Task: estimate the HSE06 result for ClPrTe(101) surface (P4/nmm) (top layer Te, then Cl, from the bulk band edges) (remark: 4f levels left out).
Answer: ionisation energy 5.98 eV

Q: What does r2SCAN+U+rVV10 give for the (013) surface of CoMoTeO6 (P21212) (ending in half a plane of O over half a plane of Te, O (out of CoO2), half a plane of O, Mo, O, O, half a plane of O, CoO (out of CoO2), half a plane of Te, CoO2, half a plane of O and Mo, from the bulk band edges)?
A: The ionisation energy is 6.49 eV.

Task: estimate the r2SCAN result for BaO4Sn3(21-30) surface (P-62c) (top layer Sn, then Sn, SnO2 (out of Sn2O2) and 2 O, from the bulk band edges).
Answer: ionisation energy 5.09 eV

Task: estimate the HSE06 result for hexagonal F6K2Si(21-30) surface (P6_3mc) (top layer F, then F, a half layer of F, a half layer of K, a half layer of F, F, KSi and F, from the bulk band edges).
Answer: ionisation energy 10.03 eV

Task: estimate the r2SCAN result for GdP5(010) surface (P2_1/m) (top layer GdP, then P, from the bulk band edges).
Answer: ionisation energy 4.34 eV

Task: estimate the HSE06 result for CuGa2O10Se3(001) surface (Pmna) (top layer O, then Se, from the bulk band edges).
Answer: ionisation energy 7.15 eV

Task: estimate the HSE06 result for β-Mg2O7P2(010) surface (C2/m) (top layer Mg, then 2 O, from the bulk band edges).
Answer: ionisation energy 7.73 eV

Q: What does HSE06 give for the (001) surface of C6H8Cl2CuN2 (C2/m) (ending in 2 H over 2 H, from the bulk band edges)?
A: The ionisation energy is 6.17 eV.